{"compound": "polar orthorhombic (Pca21) ZrO2 with Y on 6.25% of the cation sites, Ce on 3.12% of the cation sites and compensating vacancies on 1.56% of the O sites", "system": "stress-free, one quasi-random Zr29Y2CeO63 cell, uniform polarization reversal with oxygen crossing the cation planes, through Pbcm", "method": "r2SCAN+rVV10", "remark": "this method missed its lab check; real films switch at far lower fields", "intrinsic coercive field from the path's steepest slope (forward) [MV/cm]": 13.5, "intrinsic coercive field from the path's steepest slope (backward) [MV/cm]": 17.0}